First-principles data

Si2SeS3 in P-3m1 by DFT-LDA -> incompressibility 45 GPa